P_Si substitutional defect at the coincidence-site interface of tetragonal-phase WSi₂(110) and N-terminated TiN(111), one solute per 0.71 nm² of interface, lattice-matched at 4:9 surface cells with a 0.2° twist, mismatch strain of 1.2% and 0.4% taken up by TiN by GGA-PBEsol (remark: not checked against measurements; an idealized interface, with no sites tried inside the TiN) → minimum segregation energy over all sites, relative to a substitutional site in bulk WSi₂ (negative if bound) -0.69 eV
substitutional Si on the W sublattice at the (211) twin boundary in C11b WSi₂, antisite atoms at a planar density of 1 per 0.85 nm² by GGA-PBEsol (remark: not checked against measurements) → minimum segregation energy over all sites, relative to a substitutional site in bulk WSi₂ (negative if bound) -2.16 eV
Al substituting for W at the coincidence interface of tetragonal WSi₂(110) with Si-terminated 3C-SiC(111), solute in place of W, 1.3 Å away from the interface plane, areal density one solute per 0.71 nm², 4:9 cell matching, rotation angle 0.2°, SiC in-plane strains of -1.7% and -2.5% by r²SCAN (remark: not checked against measurements; an idealized interface, with no sites tried inside the SiC) → solute segregation energy, referenced to a substitutional site in bulk WSi₂ (negative values favour segregation) -2.01 eV